strontium calcium germanide (SrCaGe$_3$) [Cmcm]
functional: DFT (r2SCAN)
real part of the dielectric function at 633 nm: 0.68
ε″(633 nm): 20

SrCu4P2 [R-3m]
functional: DFT (r2SCAN)
C11: 181 GPa
C12: 76.5 GPa
C13: 53.0 GPa
C33: 154 GPa
C44: 29.5 GPa
C14: 31.1 GPa

cesium strontium samarium bromide (CsSrSmBr$_6$) [P-31c]
functional: hybrid DFT (HSE06)
remark: 4f levels left out
theoretical E$_g$ (direct): 5.81 eV

RbK2CeCl6 [P21/c]
functional: r²SCAN+U
spin splitting between the valence band edges: 2.26 eV
opposite-spin conduction band edge above the CBM: 0.83 eV

C13H12ClNO [P21]
functional: r²SCAN+rVV10
m$_e$* (DOS): 4.3 mₑ
N$_c$ at 300 K: 2.2e+20 cm⁻³
gap to the next-higher conduction band: 0.00 eV
effective mass (holes): 12 mₑ
valence band DOS mass: 11 mₑ
N$_v$ at 300 K: 9.3e+20 cm⁻³

C$_{10}$H$_{14}$Cl$_2$MnN$_2$O$_2$ [P-1]
functional: r²SCAN+rVV10
net spin moment: 0.00 μB per atom

thallium indium gallium iodide (Tl$_3$InGa$_2$I$_6$) [C2/m]
functional: r²SCAN+rVV10
ΔE$_f$: -0.51 eV atom⁻¹

MgGeSe$_2$ [P-3m1]
functional: r²SCAN shifted to the HSE06 gap
ordinary refractive index at 589 nm: 4.19
c-axis refractive index at 589 nm: 4.13

LaMgAu₄In₂ [R3̄m]
functional: DFT (r2SCAN)
free-carrier plasma energy without interband screening: 5.33 eV
minimum unscreened plasma energy over polarizations: 3.86 eV
lowest plasmon frequency: 11.21 eV
plasmonic figure of merit −ε′/ε″ at 633 nm: 0.58
solar-weighted absorptance of an optically thick sample: 30 %
visible light transmission (VLT) through a 10 nm film: 26 %

La2CuPuS5 [Cmc21]
functional: DFT (r2SCAN)
mean atoms-in-molecules (AIM) charge on La: 1.91 e
mean atoms-in-molecules (AIM) charge on Cu: 0.43 e
mean atoms-in-molecules (AIM) charge on Pu: 1.78 e
mean atoms-in-molecules (AIM) charge on S: -1.21 e

Np-Ni-Sn compound NpNiSn [Pnma]
functional: DFT (r2SCAN)
net spin moment: 0.00 μB per atom

Sc$_6$Te$_3$Se$_2$S [C2/m]
functional: DFT (r2SCAN)
reflection dip wavelength λ$_{dip}$: 470 nm
reflectance at the local minimum of the reflection spectrum: 25 %

barium silver tantalum oxide (Ba$_2$AgTaO$_6$) [Fm-3m]
functional: DFT (r2SCAN)
number of 2p electrons per oxygen atom in filled states: 5.1
occupied O 2p band center relative to the valence band maximum: -2.28 eV

MnPdTe [F-43m]
functional: DFT (r2SCAN)
density of states at the Fermi energy: 0.022 per eV per atom

lutetium osmium oxide (LuOsO$_4$) [P-1]
functional: DFT (r2SCAN)
net spin moment: 0.00 μB per atom

Li4VBr6F [Cm]
functional: hybrid DFT (HSE06)
theoretical E$_g$ (direct): 2.86 eV

beta-Zr [Im-3m]
functional: DFT (r2SCAN)
ε$_2$^inter(0.5 eV): 104
ε$_2$^inter(0.75 eV): 70
ε$_2$^inter(1 eV): 19
ε$_2$^inter(1.25 eV): 8.6
ε$_2$^inter(1.5 eV): 7.1
ε$_2$^inter(2 eV): 8.2

yttrium zirconium indium nitride (Y$_4$Zr$_2$In$_3$N$_3$) [C2/c]
functional: DFT (r2SCAN)
zirconium electric field gradient (V$_{zz}$): 4.23 ×10²¹ V/m²
EFG asymmetry (Zr): 0.26
magnitude of the Zr quadrupole coupling constant: 18.0 MHz
highest zero-field quadrupole resonance frequency of the Zr nuclei: 5.32 MHz

Cs-Rb-Na compound CsRb$_3$Na$_8$ [P3m1]
functional: DFT (r2SCAN)
mean atoms-in-molecules (AIM) basin volume for Cs: 59.0 Å^3
mean atoms-in-molecules (AIM) basin volume for Rb: 46.1 Å^3
mean atoms-in-molecules (AIM) basin volume for Na: 56.4 Å^3

La2PdPtZn4 [Amm2]
functional: DFT (r2SCAN)
free-carrier plasma energy without interband screening: 3.92 eV
minimum unscreened plasma energy over polarizations: 3.04 eV
lowest plasmon frequency: 12.35 eV
plasmonic figure of merit −ε′/ε″ at 633 nm: 0.04
solar-weighted absorptance of an optically thick sample: 40 %
visible light transmission (VLT) through a 10 nm film: 23 %

titanium gallium tin nitride (Ti$_4$GaSnN$_2$) [P-6m2]
functional: DFT (r2SCAN)
real part of the dielectric function at 633 nm: 3.9
ε″(633 nm): 23

Fe-Au compound Fe$_4$Au [I4/m]
functional: DFT (r2SCAN)
iron site moment: 2.96 Bohr magnetons
gold site moment: 0.14 Bohr magnetons

CaSc2Te4 [Imma]
functional: r²SCAN+rVV10 shifted to the HSE06 gap
zero-frequency electronic refractive index: 2.96
high-frequency relative permittivity: 8.78
n(589 nm): 3.87
long-wavelength birefringence: 0.076
birefringence Δn at 589 nm: 0.328
direct absorption onset at α = 1 μm⁻¹: 1.63 eV

ZrFe5Al7 [Imm2]
functional: DFT (r2SCAN)
number of 4d electrons per zirconium atom in filled states: 3.2
E$_F$-referenced center of mass of the occupied Zr 4d partial DOS: -2.26 eV
number of 3d electrons per iron atom in filled states: 6.9
E$_F$-referenced center of mass of the occupied Fe 3d partial DOS: -2.50 eV
number of 3p electrons per aluminum atom in filled states: 2.3
E$_F$-referenced center of mass of the occupied Al 3p partial DOS: -3.82 eV

potassium lithium manganese bromide (K$_3$LiMn$_2$Br$_9$) [P-3m1]
functional: r²SCAN+U+rVV10
ΔE$_f$: -1.50 eV atom⁻¹

CaAcAsH$_2$ [Cmcm]
functional: hybrid DFT (HSE06)
theoretical E$_g$ (direct): 1.27 eV
theoretical E$_g$ (with SOC): 0.93 eV
theoretical smallest direct gap including spin–orbit coupling (SOC): 1.26 eV

SrZnSn [P63/mmc]
functional: DFT (r2SCAN)
Sr 4d contribution to N(E$_F$) in states per eV per Sr atom: 0.24
Zn 3d contribution to N(E$_F$) in states per eV per Zn atom: 0.001
Sn 5s contribution to N(E$_F$) in states per eV per Sn atom: 0.001
Sn 5p contribution to N(E$_F$) in states per eV per Sn atom: 0.061

calcium nickel oxide (CaNiO$_3$) [R-3c]
functional: r²SCAN+U
ΔE$_f$: -1.74 eV atom⁻¹

La-Mg-Pt-Al compound La$_2$MgPt$_3$Al$_4$ [P-4m2]
functional: DFT (r2SCAN)
cell volume per atom: 20.2 Å³/atom

Sc2IrGe3 [Cm]
functional: DFT (r2SCAN)
reflectivity (450 nm): 54 %
reflectivity (550 nm): 54 %
reflectivity (633 nm): 56 %
reflectivity (650 nm): 56 %

Zr-Mo-Ag compound Zr$_6$MoAg [I4/mmm]
functional: DFT (r2SCAN)
mean atoms-in-molecules (AIM) charge on Zr: 0.44 e
mean atoms-in-molecules (AIM) charge on Mo: -1.37 e
mean atoms-in-molecules (AIM) charge on Ag: -1.28 e

Mg-Zn-Ga compound MgZnGa [C2/m]
functional: DFT (r2SCAN)
bulk elastic modulus: 65 GPa